First-principles data

Ga₃Ag₃SiSe₈ (space group P4̄) by r2SCAN+rVV10 -> rigidity modulus 16.3 GPa, E 44.1 GPa, negative ratio of transverse to axial strain 0.35, density 5.34 g cm⁻³, B 50.2 GPa, elastic anisotropy (universal index) 0.74